Calculated properties

Crystal  System  Functional  Result
gaseous InMe(NCO)⁺  singlet, cation of: (isocyanato)(methyl)indium  ωB97X-D3(BJ)  Hirshfeld charge on In 1.06 e; Hirshfeld charge on the CH₃ ligand 0.10 e; Hirshfeld charge on the isocyanato ligand -0.16 e
gaseous InClI2⁺  doublet, cation of: chlorodiiodoindium  ωB97X-D3(BJ)  Hirshfeld charge on In 0.68 e; Hirshfeld charge on Cl -0.09 e; charge on each iodine atom by Hirshfeld partitioning 0.21 e; integrated spin density on the In atom (Hirshfeld partitioning) 0.01; integrated spin density on the Cl atom (Hirshfeld partitioning) 0.00; integrated spin density on each I atom (Hirshfeld partitioning) 0.49
gaseous InCl2(OEt)  name: dichloro(ethoxo)indium  ωB97X-D3(BJ)  Hirshfeld charge on In 0.72 e; least positive chlorine partial atomic charge (Hirshfeld) -0.24 e; highest Hirshfeld charge on any Cl atom -0.23 e; net charge on the OC2H5 ligand from Hirshfeld population analysis -0.25 e